First-principles data

Task: estimate the RPBE result for Cu diffusion along the coincidence interface of Rh(111) with O-terminated α-quartz SiO2(0001) (matched at 13:4 surface cells, rotated by 13.9°, SiO2 strained by -1.5% and -1.5%) (remark: the same calculation in r2SCAN missed its lab check; an idealized interface).
Answer: energy difference between substitutional Cu and the most stable state of Cu there 0.00 eV, ΔE(Cu_Rh–V_Rh) vs. the lowest-energy Cu configuration there 0.06 eV and ΔE of the Cu interstitial or interstitialcy vs. the most stable Cu configuration there 0.55 eV